We ran HSE06 on Sr3Zr2O7 (Cmc21) and found that its computed min. direct gap is 5.38 eV.
We ran r2SCAN on Bi4Ge3O12 (I-43d) and found that its computed min. direct gap is 4.21 eV. Experiment gives Bi4Ge3O12 (I-43d) a band gap of 4.1 eV (eulytite, 298 K, approximate).
When monoclinic O8 Sr1 V3 (#12) is calculated with HSE06, the computed min. direct gap is 2.63 eV, the calculated density is 3.58 g/cm^3 and the signed distance to the hull of all other phases (positive above) is -1 meV atom⁻¹.
We ran HSE06 on tetragonal Cu1 Ga1 Ge1 Te4 (#82) and found that its computed min. direct gap is 1.24 eV and its computed band gap with SOC is 0.53 eV.